InAuAs2 (No. 12) by r2SCAN => density of states within about 0.2 eV of the Fermi energy 0.217 states/eV per atom, Fermi-surface average of vF 9.347 10⁵ m/s
TiCoGeSi (100) (No. 31), 3.8 Å thick layer by PBEsol => density of states within about 0.2 eV of the Fermi energy 1.142 states/eV per atom
ZrTa8Nb2 (001) (No. 12), 21.4 Å thick layer by PBEsol => density of states within about 0.2 eV of the Fermi energy 1.331 states/eV per atom
RuCuAl3 (I4mm) by LDA => density of states within about 0.2 eV of the Fermi energy 0.286 states/eV per atom